DFT results

Q: What does r²SCAN+SOC give for the (110) surface of tetragonal TaMo₈ in I4/mmm (film 13.3 angstroms in thickness)?
A: The density of states within about 0.2 eV of the Fermi level is 0.708 states/eV per atom.

Task: estimate the r²SCAN result for the (010) surface of monoclinic MgLa₂Pt₂Al₃ in Cm (film 8.7 angstroms in thickness).
Answer: density of states within about 0.2 eV of the Fermi level 0.574 states/eV per atom

Q: What does GGA-PBEsol give for the (100) surface of tetragonal SrPdAgSi₂ in I-4m2 (film 8.7 angstroms in thickness)?
A: The density of states within about 0.2 eV of the Fermi level is 0.553 states/eV per atom.

Q: What does r²SCAN+rVV10 give for the (010) surface of Zr5TiZn6 in Cmmm (6.9 Å film) (remark: doubtful)?
A: The density of states within about 0.2 eV of the Fermi level is 0.845 states/eV per atom.

Task: estimate the MS-PBEl result for tetragonal BaPd₂SnSb in P4/nmm (remark: doubtful).
Answer: density of states within about 0.2 eV of the Fermi level 0.476 states/eV per atom

Q: What does HSE give for the (11-20) surface of CoNiCu3 in R3m (3.7 Å film)?
A: The density of states within about 0.2 eV of the Fermi level is 0.247 states/eV per atom, the spin polarisation near the Fermi level is -0.54 % and the largest spin moment on one atom is 2.266 μB.

Task: estimate the rev-vdW-DF2 result for the (11-20) surface of trigonal HfTa₃C₂As₂ in P3m1 (film 6.6 angstroms in thickness).
Answer: density of states within about 0.2 eV of the Fermi level 0.548 states/eV per atom

Task: estimate the r²SCAN result for a (010) film of Ce₂Ru₂Al (approximately 10 Å thick, with Lu on the outermost Ce sites) (remark: doubtful: the cells may differ in a second way, such as a distortion that only some of them made, so their differences needn't come from the stated change).
Answer: density of states within about 0.2 eV of the Fermi level 0.839 states/eV per atom

Task: estimate the GGA-PBEsol result for the (100) surface of Ba2CaReO6 in I4/m (8.8 Å film).
Answer: density of states within about 0.2 eV of the Fermi level 0.473 states/eV per atom

Task: estimate the GGA-PBEsol result for the (001) surface of orthorhombic Rh₆Zn₅B in Immm (film 12.2 angstroms in thickness).
Answer: density of states within about 0.2 eV of the Fermi level 0.724 states/eV per atom

Q: What does r²SCAN give for IrRhCoAl3 in P4mm?
A: The density of states within about 0.2 eV of the Fermi level is 0.208 states/eV per atom, the spin polarisation near the Fermi level is 42.10 % and the largest spin moment on one atom is 0.692 μB.

Task: estimate the r²SCAN result for the (110) surface of tetragonal Hf₂TiNi in P4/mmm (film 11.0 angstroms in thickness).
Answer: density of states within about 0.2 eV of the Fermi level 1.074 states/eV per atom

Q: What does r²SCAN+SOC give for the (100) surface of monoclinic Au₃Ag₈ in C2/m (film 13.1 angstroms in thickness)?
A: The density of states within about 0.2 eV of the Fermi level is 0.277 states/eV per atom.

Q: What does GGA-PBEsol give for a (110) film of FeCo₅Al₄ (ca. 8 Å thick)?
A: The density of states within about 0.2 eV of the Fermi level is 0.716 states/eV per atom, the spin polarisation near the Fermi level is -16.93 % and the largest spin moment on one atom is 2.831 μB.

Q: What does DFT-LDA give for the (001) surface of orthorhombic ScAu₃ in Pmmn (film 14.9 angstroms in thickness)?
A: The density of states within about 0.2 eV of the Fermi level is 0.474 states/eV per atom.

Task: estimate the GGA-PBEsol result for PtPd2Ge4 in R-3m.
Answer: density of states within about 0.2 eV of the Fermi level 0.346 states/eV per atom